According to optB88-vdW, a neutral Sn vacancy in TiSnSe4 (P3m1) (24-atom cell, from the pure elements) (remark: doubtful: it includes the strain energy of another functional's geometry) has an E_form of 2.15 eV.

At the PBE level, a neutral vacant Te site in In2TeSe (P4/mmm) (32-atom simulation cell, with respect to the elemental phases) shows an E_form of 0.82 eV.

According to rev-vdW-DF2, neutral Mo on the S site in MoSSe (P-6m2) (+2% biaxial (0001) strain, 24-atom supercell, elemental reference states) has an E_form of 5.25 eV.

According to PBE+D3(BJ), a neutral vacant Ca site in antiperovskite Ca3SnO (Pm-3m) (35-atom simulation cell, with respect to the elemental phases) (remark: doubtful: it includes the strain energy of another functional's geometry) has an E_form of 2.53 eV.

According to PBE, a neutral N interstitial in GaN (P63mc) (under +3.6% of biaxial strain in the (0001) plane, 36-atom cell, N-rich) has an E_form of 3.67 eV.

According to MACE-MPA-0 (machine-learned potential), a neutral Li interstitial in Li6LaYBi4 (P2/m) (24-atom simulation cell, with respect to the elemental phases) has an E_form of 0.47 eV.

At the BLYP level, a neutral vacant Mg site in chalcopyrite MgSiAs2 (32-atom simulation cell, with respect to the elemental phases) (remark: doubtful: it includes the strain energy of another functional's geometry) shows an E_form of 2.84 eV.

According to r2SCAN, a neutral vacant Pd site in MgCu2-type BaPd2 (24-atom supercell, Ba-rich conditions) has an E_form of 0.63 eV.